Simulation summary

formula, system, functional, remark, result
4H-CSi, "Mg-B pair (Mg_Si–B_C), on the hexagonal site of Si and the quasi-cubic site of C, net spin 1 μB at charge 0 and 0 μB at charge -1", DFT-r2SCAN, "one charge is never the lowest (negative U); such barriers missed their lab check, and real ones can be far lower", "activation barrier for capture of a hole at charge -1, Marcus model 0.04 eV"
reaction CuCl* + Al* → AlCl* + Cu* on Al/Cu-terminated η2-CuAl(001) (axes b < c < a), -, r2SCAN+rVV10//rev-vdW-DF2, "the same calculation in rev-vdW-DF2 missed its lab check; the saddle is only one stage's, and another may be higher; DFT didn't follow the whole path", activation barrier from reactants adsorbed at infinite separation 0.73 eV
glassy GeO₂, "reaction Ge-O + HBr → Ge-Br + H-O of one molecule with one Ge-O bond, at one 1.75 Å bond picked for a low transition state, with the attacked Ge bonded to 4 O, and the leaving O to 2 Ge at an angle of 127° to the bond", r2SCAN+rVV10, a learned potential made the glass, "theoretical zone-centre energy gap of the cell prior to the molecule's arrival 3.92 eV; theoretical Γ-point band gap of the supercell in the pre-reaction complex 2.92 eV; theoretical Eg (supercell, Γ, product state) 3.48 eV"
Mo-site-doped 2H-MoSe₂ (P63/mmc) with an atomic ratio Re/(Mo + Re) of 4.17% (6.7×10²⁰ cm⁻³), "bulk layered crystal, periodic array of neutral dopants, at the undoped r2SCAN+rVV10 lattice", r2SCAN on r2SCAN+rVV10 geometries, not checked against measurements, spin–orbit coupling (SOC) contribution to the Fermi level position above the conduction band bottom for rigid-band filling of the pure host to the same electron density -0.001 eV